crystal	space group	method	ΔHf [eV/atom]
RuPt6Zn	P4/mmm	r2SCAN meta-GGA	-0.18